crystal, symmetry, system, method, result
NaGaO2, R-3m, -, hybrid DFT (HSE06), calculated band gap 2.6 eV
Zr5Al3, I4/mcm, [001] axis strained uniaxially by -2.25%, DFT (r2SCAN), volume 20 Å³ per atom